Simulation summary

compound & space group & functional & average DOS within approximately ±0.2 eV of the Fermi level [states/eV per atom] & mean magnitude of the group velocity on the Fermi surface [10⁵ m/s] \\
\hline
ZrSc2Mg & P4/mmm & vdW-DF3-opt2 & 1.166 & 2.207 \\